Computed values

cubic Sc2O3 [Ia-3], F on O's site, in its lowest form at each charge
functional: hybrid DFT (HSE06)
remark: the supercell may bias an open shell's anisotropy; not checked against measurements
hydrostatic strain-induced shift in formation energy for charge state q = 0 at ΔV/V = -1.5%: 64 meV
hydrostatic strain-induced shift in formation energy for charge state q = 0 at ΔV/V = +1.5%: -66 meV
strain-induced change in formation energy of the defect in charge state 0, most favourable orientation, (001) biaxial strain of -2%: 82 meV
strain-induced change in formation energy of the defect in charge state 0, most favourable orientation, (001) biaxial strain of +2%: -124 meV
formation enthalpy change of the defect in charge state 0 with uniaxial loading along [110] to -1% strain, preferred orientation: 6 meV
formation enthalpy change of the defect in charge state 0 with uniaxial loading along [110] to +1% strain, preferred orientation: -28 meV

diamond-cubic Ge [Fd-3m], As on Ge's site next to P on Ge's site, in its lowest form at each charge
functional: hybrid DFT (HSE06)
hydrostatic strain-induced shift in formation energy for charge state q = 0 at ΔV/V = -1.5%: 0 meV
hydrostatic strain-induced shift in formation energy for charge state q = 0 at ΔV/V = +1.5%: -4 meV
strain-induced change in formation energy of the defect in charge state 0, most favourable orientation, (001) biaxial strain of -2%: -22 meV
strain-induced change in formation energy of the defect in charge state 0, most favourable orientation, (001) biaxial strain of +2%: -27 meV
formation enthalpy change of the defect in charge state 0 with uniaxial loading along [110] to -1% strain, preferred orientation: -36 meV
formation enthalpy change of the defect in charge state 0 with uniaxial loading along [110] to +1% strain, preferred orientation: -38 meV

zinc-blende GaAs [F-43m], Mn on Ga's site, in its lowest form at each charge
functional: hybrid DFT (HSE06)
E_f(strained) − E_f(unstrained) for q = -1 at E_F = E_VBM, hydrostatic ΔV/V_0 = -1.5%: 33 meV
E_f(strained) − E_f(unstrained) for q = -1 at E_F = E_VBM, hydrostatic ΔV/V_0 = +1.5%: -34 meV
E_f(ε) − E_f(0) for charge state q = -1 with E_F at the VBM, biaxial strain ε = -2% in the (001) plane, most favorable orientation: -41 meV
E_f(ε) − E_f(0) for charge state q = -1 with E_F at the VBM, biaxial strain ε = +2% in the (001) plane, most favorable orientation: -199 meV
formation enthalpy change of the defect in charge state -1 with uniaxial loading along [110] to -1% strain, preferred orientation, Fermi energy at the valence-band edge: -48 meV
formation enthalpy change of the defect in charge state -1 with uniaxial loading along [110] to +1% strain, preferred orientation, Fermi energy at the valence-band edge: -48 meV

monoclinic ZrO2 [P21/c], Cr on Zr's site, in its lowest form at each charge
functional: hybrid DFT (HSE06)
remark: the supercell may bias an open shell's anisotropy; not checked against measurements
hydrostatic strain-induced shift in formation energy for charge state q = 0 at ΔV/V = -1.5%: -80 meV
hydrostatic strain-induced shift in formation energy for charge state q = 0 at ΔV/V = +1.5%: 83 meV
formation energy at -2% (001) biaxial strain relative to the unstrained crystal, q = 0: -419 meV
formation energy at +2% (001) biaxial strain relative to the unstrained crystal, q = 0: 301 meV
ΔE_f (q = 0) at -1% strain under uniaxial stress along [100]: -31 meV
ΔE_f (q = 0) at +1% strain under uniaxial stress along [100]: 35 meV